Compound & Case & Functional & Mean atomic charge of Ti from Bader analysis [e] & Mean atomic charge of Hf from Bader analysis [e] & Mean atomic charge of O from Bader analysis [e] \\
\hline
HfO2:Ti (Pca2₁, Ti on 6.25% of cation sites) & ε_xx = ε_yy = +2% referred to the polar phase's (001) plane, this phase's own lowest-energy orientation, one SQS realization, Hf30Ti2O64 & r2SCAN+rVV10 & 2.36 & 2.73 & -1.35 \\